Calculated properties

Ru(0001) slab with an ordered (2×2) overlayer of O adatoms in threefold hcp positions (¼ monolayer), N atom (bonded to 2 C and Si, and to Ru of the surface) of intact adsorbed SiH2(NEt2)2, at a coverage of 0.57/nm²
functional: RPBE ΔSCF on r2SCAN+rVV10 geometries
remark: not checked against measurements; partly dissociated, with a bond stretched by over 18%; at best metastable, as a reacted form is lower; a bond of the surface opens
core-level N 1s binding-energy shift (relative to N bonded to 2 C and Si in gaseous SiH2(NEt2)2, after adding the adsorbate-free surface's work function): 0.10 eV

Ge(110), with one H on each top Ge atom, etch step (*Ge)(*GeH)GeI2 + HI(g) → (*Ge)GeI3 + *GeH2 (HI breaking the Ge-Ge chain bond; once the site has reacted with 1 HI), 1.36 nm² cell
functional: RPBE//r2SCAN+rVV10
remark: not checked against measurements; other bonds change too
energy of the product state with respect to the non-interacting reactants: -1.44 eV

Ga-Zn-O in the amorphous phase (Ga:Zn at. ratio 1:2), Zn atom (bonded to 4 O at 1.90 to 2.21 Å), no defects, quench #3
functional: r2SCAN with semicore states
remark: such values missed their lab check; a learned potential made the glass; the sign means little, as η is near 1
⁶⁷Zn NMR quadrupolar coupling parameter C_Q: -27.4 MHz

unpassivated InAs(110) surface, etch step CHF3(g) → CHF2 (on 1 As) + F (on 1 In) (CHF3 breaking its C-F bond), in-plane cell area of 1.57 nm²
functional: r2SCAN+rVV10
zero-point energy correction to the barrier relative to the adsorbed reactant: -0.06 eV
zero-point energy correction to the TS energy with respect to the isolated reactants: -0.05 eV
vibrational zero-point correction to ΔE$_{ads}$ of the unreacted molecule: 0.01 eV
ΔZPE of reaction, from isolated reactants to product: -0.03 eV

cubic hafnium(III) nitride (HfN) (Fm-3m), iron diffusion via vacancies, replacing nitrogen, with a nitrogen-site vacancy as its partner
functional: r2SCAN
remark: not checked against measurements
solute–vacancy binding energy (positive = attractive): 0.03 eV

AlH(CH$_3$) adsorbate on the CoAl(110) slab with mixed Al–Co termination and a pre-existing Al adlayer of 14.3 atoms/nm², A = 0.91 nm²
functional: RPBE//rev-vdW-DF2
remark: the same calculation in rev-vdW-DF2 missed its lab check on clean surfaces
formation energy relative to Al(s) and CH$_4$(g): 0.23 eV
change in adsorbate binding energy from the clean surface (positive = weakened, negative = strengthened): 1.35 eV

gaseous SnH2(thf), name: dihydrido(tetrahydrofuran)tin
functional: binary-encounter-Bethe (BEB) theory on G0W0 levels//ωB97X-D3(BJ)
remark: not checked against measurements
peak position of the electron-impact ionization cross section: 66 eV

clean wz-ZnO(10-10) surface, ordered monolayer of the amine C8H19N (R-NH2 → RNH2*, R = octyl), coverage 4.47 molecules nm⁻², 3 per surface cell
functional: optB88-vdW on rev-vdW-DF2 geometries
remark: this kind of calculation missed its lab check; such changes were mostly too negative
coating-induced vacuum level shift without band bending: -2.61 eV

Be on Ti's site in amorphous TiSi, mean over sites
functional: PBEsol on r2SCAN geometries
remark: not checked against measurements; a learned potential made the glass
substitutional defect formation energy (bulk Be and bulk Ti reservoirs): 1.75 eV

amorphous Ga-Sn-Zn-O (Ga:Sn:Zn = 1:2:4)
functional: DD-PBE0
remark: a learned potential made the glass; larger cells give narrower gaps
computed gap with band-tail states included: 3.38 eV

zircon-type ZrSiO$_4$, yttrium incorporated on the zirconium sublattice adjacent to an oxygen vacancy defect (Y$_\text{Zr}$–v$_\text{O}$), charge 0, spin 1/2, about Cs symmetry, nucleus: Y with 7 O at 2.17 to 2.37 Å, part of the defect, 3.7 Å from the atom with the most spin
functional: r2SCAN on HSE06 geometries
remark: this charge is never the stable one; the isotropic part lacks core polarization
⁸⁹Y Fermi contact coupling a$_{iso}$: -10.1 MHz
Y-89 axial HFCC b (A∥ = a$_{iso}$ + 2b): -2.56 MHz

N on Si's site near the interface of pseudomorphic Si0.75Ge0.25 on Si(001), depth 7.2 Å in Si (interface 1), site coordinated by 4 Si
functional: HSE06
remark: one site in one model; this method missed its lab check
E$_t$ − E$_v$ (0/-1), Si: 0.89 eV
E$_c$ − E(0/-1), Si: 0.23 eV

*HCHO → *CH$_2$ + *O on PF$_3$*-precovered Rh(111), 3.0 PF$_3$* nm⁻², A = 1.01 nm²
functional: optB88-vdW//rev-vdW-DF2
remark: the same calculation in rev-vdW-DF2 missed its lab check on clean surfaces' barriers
E$_{TS}$ − E$_{IS}$, with the adsorbed reactant as initial state: 1.06 eV
transition-state energy relative to the separately adsorbed products: 1.19 eV
transition-state energy relative to that on the clean surface, both referenced to the gas phase: -0.07 eV

In-Zn-O in the amorphous phase (In:Zn at. ratio 1:5), Zn atom (bonded to 4 O; 3.19 Å from the defect) at an O vacancy holding one H (charge +1; as H on metal; the missing O was bonded to 1 In and 3 Zn; nearest metals Zn at 2.0 Å, Zn at 2.2 Å, In at 2.6 Å, Zn at 2.7 Å and Zn at 3.2 Å)
functional: r2SCAN
remark: such values missed their lab check; a learned potential made the glass
⁶⁷Zn NMR quadrupolar coupling parameter C_Q: 33.9 MHz
η (EFG): 0.37

a shorted capacitor of polar (Pca21) Hf0.5Zr0.5O2 (001) between Hf-ended HfN(111) electrodes, 8 cation planes thick, ordered alloy, rock-salt HfN strained to fit the film, abrupt single-domain model, polarization counted from cubic fluorite, polarized from bottom to top, with one O moved from the film's outermost layer into the electrode at the top interface, one per 79 Å², neutral cell, planes counted from the interface that the polarization points away from
functional: r2SCAN+rVV10
remark: not checked against measurements; the electrode is strained by up to 5.3%; the film became distorted at an interface
layer-projected DOS at the Fermi energy, cation layer 1: 0.19 per eV per cation
layer-projected DOS at the Fermi energy, cation layer 2: 0.017 per eV per cation
layer-projected DOS at the Fermi energy, cation layer 3: 0.0013 per eV per cation
layer-projected DOS at the Fermi energy, cation layer 4: 0.00032 per eV per cation
layer-projected DOS at the Fermi energy, cation layer 5: 0.0013 per eV per cation
layer-projected DOS at the Fermi energy, cation layer 6: 0.015 per eV per cation

clean gold (111) surface, ordered monolayer of the sulfonic acid C8H18O3S (R-SO3H → RSO3* + ½ H2, R = octyl), coverage 4.58 molecules nm⁻², 1 per surface cell
functional: rev-vdW-DF2
remark: without the herringbone reconstruction
number of gauche dihedrals in the tail chains: 0 per cell
average number of bonds formed with the substrate: 2 per molecule
mean d(O_mol–Au_surf): 2.31 Å

the gas-phase protolysis ZrCl4 + HN(CH3)2 → Zr(N(CH3)2)Cl3 + HCl
functional: ωB97M-V//ωB97X-D3(BJ)
remark: this method missed its lab check on transition metals' reaction enthalpies
enthalpy of reaction at 298 K: 56.8 kJ/mol
reaction Gibbs free energy (T = 100 °C, p = 1 bar): 58.8 kJ/mol
reaction Gibbs free energy (T = 200 °C, p = 1 bar): 59.6 kJ/mol
reaction Gibbs free energy (T = 300 °C, p = 1 bar): 60.3 kJ/mol
reaction Gibbs free energy (T = 400 °C, p = 1 bar): 61.0 kJ/mol

hexagonal lanthanum sesquioxide (P-3m1), cobalt incorporated on the lanthanum sublattice (Co$_\text{La}$), total spin moment of 4 μB in the 0 charge state and 3 μB in the -1 charge state
functional: HSE06
remark: such barriers missed their lab check, and real ones can be far lower
classical electron capture barrier at charge 0 from the configuration coordinate diagram: 0.79 eV
Marcus electron-capture barrier, q = 0: 0.68 eV

unmodified GaN (10-10) surface, ordered monolayer of the amine C8H19N (R-NH2 → RNH2*, R = octyl), coverage 2.43 molecules nm⁻², 2 per surface cell
functional: rev-vdW-DF2
remark: this kind of calculation missed its lab check; protons moved, so the layer isn't quite the equation's product
monolayer height, measured from the uncoated surface's highest atom to the molecules' highest atom with H omitted: 5.9 Å

cubic RuTi (Pm-3m), lithium diffusion via vacancies, replacing titanium, with a titanium-site vacancy as its partner
functional: optB86b-vdW on r2SCAN geometries
remark: not checked against measurements; may not be converged with the cell's size
solute–vacancy binding energy (positive = attractive): -0.52 eV

4H-SiC (P63mc), Mg on Si's site next to Si on C's site, on the quasi-cubic site of C and the quasi-cubic site of Si, net spin 1 μB at charge +3 and 2 μB at charge +2
functional: DD-r2SCAN
remark: it has rearranged away from the named sites; one charge is never the lowest (negative U); one vibration describes it poorly; such values missed their lab check
Huang–Rhys factor on the q = +3 potential energy surface, starting from the q = +2 structure: 20
ħΩ (charge +3, +3/+2 configuration coordinate): 21 meV
Huang–Rhys factor on the q = +2 potential energy surface, starting from the q = +3 structure: 28
ħΩ (charge +2, +3/+2 configuration coordinate): 24 meV
emission linewidth at 0 K for electron capture by the +3 charge state: 0.29 eV
spectral width of the emission at T = 0 K (h⁺ capture, initial q = +2): 0.27 eV

SiO$_2$(101) (α-cristobalite, 4.9 single silanols/nm²), band of the symmetric Hf-O stretch of O bonded to two Hf (mixed with the symmetric Hf-O stretch of OH bonded to two Hf; one mode per cell) at the reacting site after the step Hf-O-H* + HfCl4 → Hf-O-HfCl3* + HCl (earlier: HfCl4 binds at O-H and loses Cl as HCl, then H2O replaces the grafted group's Cl with OH, releasing HCl (three times)), simulation cell of 1.6 nm²
functional: PBEsol
remark: not checked against measurements; the product may have lower forms; less sure, as it couples to atoms that were held
I$_{IR}$ per cell (E ⊥ surface): 10 km/mol

monoclinic gallium sesquioxide, iron incorporated on the gallium sublattice adjacent to hafnium incorporated on the gallium sublattice (Fe$_\text{Ga}$–Hf$_\text{Ga}$), charge +1, spin 5/2, on the Ga site with 6 O at a mean 2.00 Å and the Ga site with 6 O at a mean 2.00 Å, about C1 symmetry, nucleus: Ga with 4 O at 1.83 to 1.86 Å, 3.29 Å from the atom with the most spin
functional: PBEsol on HSE06 geometries
remark: the isotropic part lacks core polarization
Fermi contact term for ⁶⁹Ga: 9.52 MHz
anisotropic part (A∥ − a$_{iso}$)/2 of the ⁶⁹Ga hyperfine interaction: 1.01 MHz

SiH$_3$Cl(ad) → SiH$_3$(ad) + Cl(ad) on RuSi(110) (CsCl prototype, Ru/Si-terminated) with TMM precoverage 2.1 nm⁻², 0.97 nm² cell, tmm: trimethylenemethane
functional: RPBE//rev-vdW-DF2
remark: the barrier may be too high, as the path starts above the reactants' lowest state; the path may rise further; only an estimate, as no saddle converged
transition-state energy relative to the separately adsorbed products: 0.69 eV
transition-state energy relative to the gas-phase reactant: -0.06 eV

shorted metal-ferroelectric-metal structure of Pca2_1 Hf$_{0.5}$Zr$_{0.5}$O$_2$(001) with Ti-terminated TiN(111) as top and bottom electrodes, 8 cation planes thick, ordered alloy, rock-salt TiN strained to fit the film, abrupt single-domain model, polarization counted from cubic fluorite, polarized from bottom to top, with one added O atom in the top electrode, one per 79 Å², neutral cell, planes counted from the interface that the polarization points away from
functional: r2SCAN+rVV10
remark: not checked against measurements; an electrode reconstructed; the defect may be spread over several sites; the film became distorted at an interface
defect-induced Δ(E$_{band}$ − E$_F$) in cation plane 7: 0.00 eV
defect-induced Δ(E$_{band}$ − E$_F$) in cation plane 8: -0.03 eV

the aqueous cleavage of the Si-O bond of Si(OH)3-OB(OH)2 (a cluster model of borosilicate glass) by H3PO4 with H3O⁺, 3 further explicit waters, etchant at 1 mol/L, its parts already together, associative path
functional: PBE0-D3(BJ)/SMD//B3LYP-D4
remark: this method missed its lab check
G(reactant complex) − G(separated reactants) at 25 °C: 20.8 kJ/mol
Gibbs free energy change at 25 °C from the separated reactants to transition state 1 (Si-O bond-forming step): 59.7 kJ/mol
Gibbs energy change from the separated reactants to the first intermediate (adduct) at 25 °C: 44.2 kJ/mol
ΔG‡(TS2, H transfer) measured from the separated reactants at 25 °C: 60.7 kJ/mol
G(INT2, adduct) − G(separated reactants) at 25 °C: 56.8 kJ/mol
Gibbs free energy of TS3 (Si-O bond cleavage) relative to the separated reactants at 25 °C: 61.1 kJ/mol

osmium adatom on palladium (100)
functional: transition-state theory on PBEsol
remark: the same calculation in r2SCAN+rVV10 missed its lab check on barriers; the adatom is metastable, as it's lower once it enters or rearranges the surface
rate constant k$_{hop}$(25 °C) per path, easiest direction: 3.2e-14 s⁻¹
rate constant k$_{hop}$(100 °C) per path, easiest direction: 5.3e-09 s⁻¹
rate constant k$_{hop}$(250 °C) per path, easiest direction: 0.0046 s⁻¹
rate constant k$_{hop}$(400 °C) per path, easiest direction: 9.1 s⁻¹

wurtzite-type BeO with zinc substituted on 41.7% of the cation sites, zero stress, single Be$_{28}$Zn$_{20}$O$_{48}$ SQS, homogeneous polarization switching via the nonpolar h-BN-like phase
functional: HSE06 on r2SCAN+rVV10 geometries
remark: not checked against measurements
energy barrier for polarization reversal: 236.4 meV per formula unit

gas-phase silylation reaction Hf(N(CH$_3$)$_2$)4 + SiH$_2$Cl$_2$ → Hf(N(CH$_3$)$_2$)3(SiHCl$_2$) + HN(CH$_3$)$_2$
functional: ωB97X-D3(BJ)
TS entropy at 298 K and 1 bar relative to separated reactants (singlet pathway, step 2 of 2): -208.1 J/(mol K)
ZPE(TS) − ΣZPE(separated reactants) for step 2 of 2 on the singlet path: 20.3 kJ/mol

monoclinic P21/c HfO$_2$ with 1.56% anion-site C doping and 1.56% of O sites vacant for charge compensation, unstrained Hf$_{32}$CO$_{62}$ supercell
functional: r2SCAN
mean static relative permittivity at constant strain: 17.7
minimum principal static dielectric constant (clamped, constant strain): 15.0
intermediate principal value of the clamped static dielectric tensor: 18.4
greatest principal value of the static relative permittivity tensor at zero strain change: 19.5

Hf$_2$Si$_2$O$_5$N$_2$ in non-crystalline form, reaction Hf-O + HBr → Hf-Br + H-O of one molecule with one Hf-O bond, at one 2.05 Å bond picked for a low transition state, with the attacked Hf bonded to 4 O and 1 N, and the leaving O to 1 Si and 1 Hf at an angle of 139° to the bond
functional: PBE0-D3(BJ) on r2SCAN+rVV10 geometries
remark: a learned potential made the glass; the molecule splits at another bond first; the attacked bond doesn't fully break
computed zone-center band gap of the reacted supercell: 4.46 eV

gas-phase conversion of SiH$_2$IOCH$_3$ to SiH$_2$(OCH$_3$)$_2$ via protonolysis by CH$_3$OH with release of HI
functional: ωB97M-V//ωB97X-D3(BJ)
Eckart-barrier tunneling enhancement factor at the highest saddle point at 100 °C: 1
Eckart-barrier tunneling enhancement factor at the highest saddle point at 200 °C: 1
Eckart-barrier tunneling enhancement factor at the highest saddle point at 300 °C: 1
Eckart-barrier tunneling enhancement factor at the highest saddle point at 400 °C: 1